Q: What does ωB97M-V//ωB97X-D3(BJ) give for gaseous RhOBr2 (name: dibromooxorhodium) (remark: not checked against measurements; spin-contaminated)?
A: The vertical electron affinity EA_v is 3.12 eV.

Task: estimate the r²SCAN-D4//ωB97X-D3(BJ) result for gaseous RuO2I2 (name: diiododioxoruthenium) (remark: not checked against measurements; probably a little low, as the bonds to iodine come out too short).
Answer: vertical electron affinity EA_v 2.59 eV and anion vertical electron detachment energy (VEDE) 3.16 eV

Q: What does B2GP-PLYP-D3(BJ)//ωB97X-D3(BJ) give for gaseous TiCl3I (name: trichloroiodotitanium) (remark: not checked against measurements; probably a little low, as the bonds to iodine come out too short)?
A: The vertical electron affinity EA_v is 2.13 eV and the anion vertical electron detachment energy (VEDE) is 2.92 eV.

Task: estimate the PBE0-D3(BJ)//ωB97X-D3(BJ) result for gaseous CrOCl3 (name: trichlorooxochromium) (remark: not checked against measurements).
Answer: vertical electron affinity EA_v 3.90 eV and EA_ad 4.36 eV

Q: What does B2GP-PLYP-D3(BJ)//ωB97X-D3(BJ) give for gaseous NbI4 (name: niobium tetraiodide) (remark: not checked against measurements; probably a little low, as the bonds to iodine come out too short)?
A: The vertical electron affinity EA_v is 2.37 eV and the anion vertical electron detachment energy (VEDE) is 2.75 eV.

Q: What does ωB97M-V//ωB97X-D3(BJ) give for gaseous NiI (name: nickel monoiodide) (remark: not checked against measurements; probably a little low, as the bonds to iodine come out too short)?
A: The vertical electron affinity EA_v is 1.27 eV.

Q: What does B2GP-PLYP-D3(BJ)//ωB97X-D3(BJ) give for gaseous Co(NMe2)2 (name: bis(dimethylamido)cobalt) (remark: not checked against measurements; spin-contaminated; not a one-electron transition, so may not be a spectrum's first strong band)?
A: The vertical electron affinity EA_v is 0.87 eV and the anion vertical electron detachment energy (VEDE) is 1.05 eV.

Task: estimate the PBE0-D3(BJ)//ωB97X-D3(BJ) result for gaseous CrO2Me2 (name: dimethyldioxochromium) (remark: not checked against measurements).
Answer: vertical electron affinity EA_v 2.13 eV and EA_ad 2.65 eV

Q: What does B2GP-PLYP-D3(BJ)//ωB97X-D3(BJ) give for gaseous GaClI (name: chloroiodogallium) (remark: not checked against measurements; probably a little low, as the bonds to iodine come out too short)?
A: The vertical electron affinity EA_v is 2.36 eV and the anion vertical electron detachment energy (VEDE) is 3.47 eV.

Q: What does ωB97M-V//ωB97X-D3(BJ) give for gaseous Ni(MeCp)F (name: fluoro(methylcyclopentadienyl)nickel) (remark: not checked against measurements; the double hybrid and the other functionals disagree)?
A: The vertical electron affinity EA_v is 0.94 eV, the EA_ad is 1.16 eV and the anion vertical electron detachment energy (VEDE) is 1.83 eV.

Q: What does PBE0-D3(BJ)//ωB97X-D3(BJ) give for gaseous RhI(CO)2 (name: dicarbonyliodorhodium) (remark: not checked against measurements; probably a little low, as the bonds to iodine come out too short)?
A: The vertical electron affinity EA_v is 1.90 eV and the anion vertical electron detachment energy (VEDE) is 2.82 eV.

Q: What does ωB97M-V//ωB97X-D3(BJ) give for gaseous SnI3 (name: tin triiodide) (remark: not checked against measurements; probably a little low, as the bonds to iodine come out too short)?
A: The vertical electron affinity EA_v is 3.15 eV and the anion vertical electron detachment energy (VEDE) is 4.08 eV.